Calculated properties

Crystal & System & Method & Remark & Result \\
\hline
ionizing electron–Sb(SH)3 collision producing Sb(SH)2 + SH⁺ + 2e in the gas phase & - & r2SCAN-D4//ωB97X-D3(BJ) & not checked against measurements & minimum energy thermochemically required for the reaction at 0 K 12.85 eV \\
0.5 ML O(3-fold hollow)/Mo(110)-(2×1) & O atom (bonded to C, and to Mo of the surface) of intact adsorbed CoCp(CO)2, surface coverage 0.89 nm⁻² & r2SCAN ΔSCF on r2SCAN+rVV10 geometries & its lab check passed, but had no case like this & binding energy of the O 1s photoemission line (zero at the Fermi level, calibrated using one measured line) 531.31 eV \\
amorphous oxide with a metal composition of In:Ga:Zn = 10:1:1 & O atom (of a hydroxyl; neighbours In at 2.12 Å (which has 6 O), In at 2.27 Å (5 O), In at 2.31 Å (6 O); H at 1.002 Å; 1.0 Å from the defect) at interstitial H (charge +1; as a hydroxyl; nearest metals In at 2.7 Å, In at 2.7 Å, In at 2.8 Å, In at 2.8 Å and In at 2.9 Å) & LAK on r2SCAN geometries & such values missed their lab check; a learned potential made the glass & C_Q(¹⁷O) -4.17 MHz; asymmetry η_Q of the quadrupole coupling tensor 0.23 \\
β-Si3N4 (0001) facet functionalized with NH2 at 6.0/nm² and NH at 6.0/nm² & F atom (in F5Mo; bonded to Mo; F-Mo 1.90 Å; one of 4 alike) of the adsorbed product of the step N-H* + MoF6 → N-MoF5* + HF, surface coverage 0.67 nm⁻² & HSE06 ΔSCF on r2SCAN+rVV10 geometries & not checked against measurements; the product may have lower forms & F 1s core-level shift (CLS) from the line of F bound to Mo in gas-phase MoF6 -5.36 eV \\
ZnO & Pd-for-Zn substitution, spin magnetic moments of 2 and 3 μB in charge states +2 and +1, respectively & HISS & a lower electronic state was found; such values missed their lab check & energy released on relaxing charge state +1 from the equilibrium geometry of charge state +2 to its own 1.76 eV \\
amorphous SiO2 surface at a coverage of 4.1 F atoms per nm² & C atom (in C4H12HfO4; bonded to 3 H and O; C-O 1.45 Å) of reacted Hf(OMe)4 (split into C3H9HfO3 (on O) and CH3O (on Si)), surface coverage 0.69 nm⁻² & r2SCAN+rVV10 & one small patch, and a learned potential made the glass; the surface is metastable, as it has a lower form; other products may be lower & smallest bonded C–H distance 1.08 Å; C-H bond length (max) 1.09 Å; vertical distance above the highest heavy atom of the adsorbate-free surface -1.3 Å \\
amorphous In-Ga mixed oxide with a molar In-to-Ga ratio of 3:1 & O atom (neighbours Ga at 1.85 Å (which has 4 O), In at 2.12 Å (4 O), In at 2.17 Å (6 O)), quenched sample no. 2, free of defects & r2SCAN ΔSCF & not checked against measurements; a learned potential made the glass & core-electron binding energy shift ΔCEBE of O 1s from the O mean in the defect-free film 0.35 eV \\
an O vacancy in amorphous InGaZnO4 of low density (5.53 g/cm³) & - & HSE06 (relaxed in HSE06) & a learned potential made the glass; not checked against measurements; the RPA puts such levels lower in energy; some of its traps are shallow in r2SCAN, and may ionise in a larger cell & σ of ε(+2/0) over sites 0.27 eV; spread (1σ) of the +2/0 defect transition level over sites, once any downhill hop has occurred in each charge state 0.28 eV; std. dev. over sites of the (+2/0) charge-state transition level, both charges at a fixed site 0.29 eV \\
Al0.25Ga0.75N(0001) surface with spectator H adatoms away from the reaction site & reaction Mg(C5H5)2(g) + NH2* → NH(MgC5H5)* + C5H6(g) (exchange with a surface group; the two bonds swap partners) at a surface Ga atom, three-quarters of the surface atoms H-terminated, an adjacent Ga among them, A = 1.04 nm² per cell & rev-vdW-DF2//r2SCAN+rVV10 & not checked against measurements; one random arrangement of the alloy; the surface rearranged as it relaxed & E_rxn (separated products vs. separated reactants) 0.13 eV; pre-desorption reaction energy, from separated reactants to adsorbed products -0.33 eV; product desorption energy 0.45 eV \\
interstitial H near the interface of nitrided SiO2 on 4H-SiC(11-20) & 3.8 Å deep in the amorphous SiO2 measured from interface #2, number of bonds: 1 to N for charge +1 e, 1 to Si for charge -1 e & HSE & one site in one model; this method missed its lab check & A_iso(1H) of the atom with the highest spin population, q = 0 1459.5 MHz \\
amorphous oxide with a metal composition of In:Ga:Zn = 3:1:1 & O atom (bonded to 1 In, 1 Ga and 1 Zn; 3.91 Å from the defect) at an O vacancy holding one H (charge +1; as H on metal; the missing O was bonded to 3 In; nearest metals In at 2.1 Å, In at 2.1 Å, In at 2.1 Å, Ga at 3.5 Å and In at 3.8 Å) & r²SCAN & not checked against measurements; a learned potential made the glass; without the cell's charged background, about 0.2 eV higher per unit of positive charge; with the core hole its sign may differ & initial-state O 1s core-level binding energy shift relative to the O average in the defect-free film 0.29 eV; O 1s binding energy shift in the initial-state approximation, relative to the same atom without the defect 0.05 eV \\
amorphous Si2N2O network & one triplet O2 molecule, at one cell's bottleneck, in a ring of 6 Si, 5 N and 1 O atoms, centred 1.85 Å from the nearest atom of the undisturbed glass, closest contact O to N 2.36 Å & rev-vdW-DF2 on r2SCAN+rVV10 geometries & not checked against measurements; a learned potential made the glass; the search can miss sites where the gas takes an electron or reacts; for the intact gas, which may also react with the glass & E_TS − E_gas for permeation (TS: highest point of the easiest path through the glass, gas: free-gas reference state) 2.87 eV; diffusion barrier (highest point on the lowest-barrier path through the glass, relative to the lowest-energy site) 2.23 eV \\
the gas-phase reaction W(CO)5(NCMe) → W(CO)5 + MeCN & NCMe: acetonitrile & a collision-limit estimate on PBE0-D3(BJ) & not checked against measurements & log10 of an upper bound on the high-pressure rate constant in s⁻¹ at 200 °C 1.7; log10 of an upper bound on the high-pressure rate constant in s⁻¹ at 300 °C 4.6; log10 of an upper bound on the high-pressure rate constant in s⁻¹ at 400 °C 6.7 \\
electron-impact cracking of WH2F4 gas to WH2F3⁺ + F + 2e⁻ & - & CCSD(T)//ωB97X-D3(BJ) & not checked against measurements & minimum energy thermochemically required for the reaction at 0 K 13.43 eV \\
a free-standing (100) film of 6 cation layers cut from polar orthorhombic (Pca21) ZrO2 & polar axis c, 1×2 cell, bare, doped with 1 Ti for Zr per 51 Å² cell, dopants in the second cation layer & r2SCAN on r2SCAN+rVV10 geometries & not checked against measurements; the doped film is only metastable & solution energy relative to rutile TiO2 and monoclinic ZrO2 0.025 eV per Ti; E_vac offset change vs. undoped film (dopant-side face − far face) -0.02 eV \\
isolated neutral H–Sn atom pair & lowest state found, impact parameter b = 0, vs. E_cm & scalar-relativistic PBE0 & not checked against measurements & minimum interatomic separation R_min in a collision at 1 eV 1.238 Å; minimum interatomic separation R_min in a collision at 3 eV 1.154 Å; minimum interatomic separation R_min in a collision at 10 eV 0.984 Å; minimum interatomic separation R_min in a collision at 30 eV 0.768 Å; minimum interatomic separation R_min in a collision at 100 eV 0.527 Å; minimum interatomic separation R_min in a collision at 300 eV 0.3547 Å \\
O interstitial in amorphous In-Zn-O (In:Zn = 1:1) & at a site where it rests at charge 0 as a peroxide ion, with O bonded to Zn at 1.98 Å, Zn at 2.10 Å, In at 2.62 Å, and O bonded to Zn at 2.03 Å, In at 2.11 Å & HSE & a learned potential made the glass; not checked against measurements, and a related check on crystals missed; the RPA puts such levels lower in energy; one site in one model & charge-state transition level (-2/0) under the CBM 0.48 eV \\
tantalum-doped 2H-MoSe2 (P63/mmc) at a doping concentration of 2.0×10²¹ cm⁻³ (12.5% of Mo sites) & layered crystal in bulk form, neutral dopant superlattice, r2SCAN+rVV10 cell parameters of the undoped host, SOC excluded & LAK on r2SCAN+rVV10 geometries & the same calculation in HSE06 missed its lab check; the sampled k-points may miss some valleys & hole optical effective mass (undoped host, same hole concentration, jellium background) 1.07 m₀; ħω_p (unscreened, undoped host with jellium background, equal hole density) 1.61 eV \\
gas-phase reaction CH3CHCHN(CH3)CH3 → CH3CHCHNCH3 + CH3 & - & a collision-limit estimate on PBE0-D3(BJ) with Lindemann falloff & not checked against measurements & log10 of an upper bound on the rate constant in s⁻¹ at 300 °C, in 100 Pa of N2 -5.3 \\
NF3 over Ir(111) partly covered by a (2×2) O adlayer of one-quarter monolayer in fcc threefold hollows & adsorbed as the whole molecule, 0.98 per square nanometre & r2SCAN+rVV10 & at best metastable, as a reacted form is lower in r2SCAN+rVV10 & shortest N-Ir bond length between adsorbate and surface 2.07 Å; maximum change in F–N bond length upon adsorption 0.007 Å \\
amorphous oxide with a metal composition of In:Ga:Zn = 2:2:1 & In atom (bonded to 6 O at 2.13 to 2.33 Å), quenched sample no. 1, free of defects & r²SCAN & such values missed their lab check, which had only other elements; a learned potential made the glass; the sign means little, as η is near 1 & ¹¹⁵In nuclear quadrupole coupling constant (C_Q) -144 MHz; asymmetry η_Q of the quadrupole coupling tensor 0.96 \\
amorphous oxide with a metal composition of In:Ga:Zn = 4:2:3 & In atom (with a share of the trapped electrons; neighbours O at 2.07, 2.16, 2.19 and 2.23 Å; nearest metal In at 2.94 Å; 2.0 Å from the defect) at an O vacancy (charge 0; the missing O was bonded to 3 In; nearest metals In at 1.6 Å, In at 2.0 Å, In at 2.2 Å, Ga at 3.0 Å and Zn at 3.2 Å) & LAK ΔSCF on r2SCAN geometries & not checked against measurements; a learned potential made the glass & core-electron binding energy shift ΔCEBE of In 3d from the In mean in the defect-free film -0.20 eV \\
a-HfO2 (6.7 OH/nm²) & F atom (bonded to B; accepting an H bond from O; one of 2 alike) of intact adsorbed BF3, surface coverage 0.84 nm⁻² & r2SCAN on r2SCAN+rVV10 geometries & one small patch, and a learned potential made the glass; a bond of the surface opens & ground-state partial charge on F from Bader analysis -0.85 e; QTAIM charge of F in the presence of the core hole, including the hole's charge -0.01 e; adsorbate Bader electron gain in the core-hole state (overstates charge transfer) 0.13; max–min spread in initial-state F 1s chemical shifts among like atoms 0.15 eV \\
initially bare TiN(100), then modified (N replaced by O: 8.4 per nm²) & recoil ejection of Ti from the surface, kick along the outward normal to the Ti atom, which has 2 Ti-N and 3 Ti-O bonds to the surface and lies 0.36 Å below the highest atom, 0.71 nm² cell at 0 K & PBEsol on r2SCAN geometries & not checked against measurements; the free atom's calculated spin isn't the real one's & neutral Ti removal energy at frozen geometry 8.44 eV \\